First-principles data

Formula	System	Method	Remark	Result
amorphous aluminum-oxygen (40 at.% Al and 60 at.% O)	Co interstitial (Co$_\text{i}$)	DFT-HSE06	this method missed its lab check; a learned potential made the glass	standard deviation over sites of the vertical level above valence band (charge +3 to +2) 0.36 eV; standard deviation over sites of the vertical level above valence band (charge +2 to +1) 0.37 eV; standard deviation over sites of the vertical level above valence band (charge +1 to +2) 0.23 eV; standard deviation over sites of the vertical level above valence band (charge 0 to +1) 0.48 eV
amorphous ZrO2	Sb on Zr's site	DFT-HSE06	this method missed its lab check; a learned potential made the glass	standard deviation over sites of the vertical level above valence band (charge 0 to +1) 0.56 eV; standard deviation over sites of the vertical level above valence band (charge 0 to -1) 0.42 eV; standard deviation over sites of the vertical level above valence band (charge -1 to 0) 0.39 eV